First-principles data

Formula	Space group	Functional	Magnetic moment [μB/atom]
ordered ZnSe0.2S0.8	I-4m2	DFT-HSE06	0.00